We ran r2SCAN+rVV10 on In2Te3 (C2/m) and found that its electron effective mass me* along the b direction is 0.19 m_e, its conduction-band effective mass at 2° from the c axis is 0.36 m_e and its conduction-band effective mass 2° off the bc-plane normal is 1.3 m_e. As measured, In2Te3 (α, cubic, F-43m) has an electron mass of 0.7 m_e.